Computed values

adsorption structure of CF2 on bare, non-hydroxylated m-ZrO2(001), coverage 0.93 × 10¹⁴ cm⁻², molecular state
functional: r2SCAN+rVV10
remark: the surface is metastable, as it has a lower form; at best metastable, as a reacted form is lower in r2SCAN+rVV10; a bond of the surface opens
shortest adsorbate–surface F–Zr distance: 2.47 angstrom
shortest adsorbate–surface C–Zr distance: 2.23 angstrom
shortest adsorbate–surface C–O distance: 1.41 angstrom
largest change in C-F bond length on adsorption: 0.120 angstrom